Simulation summary

When MnFeIn2 (Fm-3m) is calculated with r2SCAN, the volume per atom is 17.2 Å³/atom.
When In$_{2}$Ba$_{3}$As$_{3}$P (C2, no. 5) is calculated with HISS, the computed direct band gap is 1.777 eV.
We ran HSE06 on Zn$_{2}$Cu$_{4}$Ca (I4/mmm, no. 139) and found that its average DOS within approximately ±0.2 eV of the Fermi level is 0.251 states/eV per atom.
When ordered Cd$_{0.25}$Zn$_{0.75}$Se$_{0.25}$Te$_{0.75}$ (Amm2, no. 38) is calculated with r2SCAN, the wavenumber of the lowest-lying optical phonon at the Brillouin zone centre (negative if imaginary) is 39.55 cm-1, the average ε$_{∞}$ is 7.502 and the n$_{avg}$ (long-wavelength limit, mean over directions) is 2.739.